## HfO2 (Pca21), Sc on Hf's site next to Si on Hf's site, charge 0, spin 1/2, about C1 symmetry, nucleus: Hf with 7 O at 2.03 to 2.29 Å, 4.77 Å from the atom with the most spin
HSE06 results
remark: a lower, rearranged state exists; the electron may be partly the host's own; the isotropic part lacks core polarization
principal ¹⁷⁷Hf hyperfine value (smallest in size): 1.46 MHz
principal ¹⁷⁷Hf hyperfine value (middle in size): 1.48 MHz
principal ¹⁷⁷Hf hyperfine value (largest in size): 2.41 MHz